compound, symmetry, system, method, remark, result
SrSn2O3 (010), Pcca, -, r²SCAN+rVV10, -, E_vac − E_VBM 5.68 eV
BaCaGaF7, P2/c, -, r²SCAN, -, net magnetic moment μ 0.00 Bohr magnetons per atom
ZrIn3, I4/mmm, (112) surface, "RPA, on RPBE's structures", -, RPA adsorption energy of CO -1.12 eV
Mg2ZnO3, P-3m1, -, HSEsol, -, formation enthalpy -2.42 eV per atom
ZrAgZn, P63/mmc, -, r²SCAN, -, calculated bandgap energy 0.00 eV
Pb2Ti3O8, C2/m, interstitial Si, the study of a defect in HSE06 (with r²SCAN+rVV10's lattice and size correction), -, depth of the deepest CTL from the closest band edge (HSE06 hybrid functional) 0.51 eV
Ba7MgAs16S32, P1, -, HSEsol, -, calculated bandgap energy 2.37 eV
W2N3, Cm, interstitial P, r²SCAN, with the framework broken, Eb of one added P atom -3.11 eV
GaSb, -, -, r²SCAN, -, mean atomic volume 28.8 Å3/atom
Mn2Fe3Ge, I41/amd, (112) surface, r²SCAN, -, γ_surf 1.85 J/m2
V3Te, Pm-3n, -, r²SCAN, -, net magnetic moment μ 0.00 Bohr magnetons per atom
Ag3VO4 (11-1), C2/c, -, "HSE06, as a correction to r²SCAN", about 0.6 eV less on a face of like energy, electron affinity χ calculated with HSE06 4.23 eV; ionisation potential at the HSE06 level 6.59 eV